DFT results

Compound	Case	Theory	Remark	log10(k_des/s⁻¹) at 200 °C	log10(k_des/s⁻¹) at 300 °C	log10(k_des/s⁻¹) at 400 °C
adsorbed ZnCl2 on W(110)	-	detailed balance with unit sticking on r2SCAN+rVV10//rev-vdW-DF2	the same calculation in rev-vdW-DF2 missed its lab check on binding energies; some starts fell apart, so it may be short-lived	-10.7	-6.2	-3.1
CH3NH2 on the Al-terminated (110) surface of D0₂₃ ZrAl3	-	detailed balance with unit sticking on rev-vdW-DF2	this method missed its lab check on binding energies	5.4	7.2	8.5
AlH2(Me-amd) adsorbed on Al-terminated NiAl(100)	Me-amd: N,N'-dimethylacetamidinate	detailed balance with unit sticking on RPBE//rev-vdW-DF2	the same calculation in rev-vdW-DF2 missed its lab check on binding energies	0.4	4.1	6.6
CH3C(CH2)NH2 on η2-CuAl(001) with mixed Al/Cu termination (cell axes ordered b < c < a)	-	detailed balance with unit sticking on optB88-vdW//rev-vdW-DF2	the same calculation in rev-vdW-DF2 missed its lab check on binding energies	-3.1	0.7	3.4
PtF4 adsorbed on Pt(111)	-	detailed balance with unit sticking on r2SCAN+rVV10//rev-vdW-DF2	the same calculation in rev-vdW-DF2 missed its lab check on binding energies	-18.2	-12.2	-7.9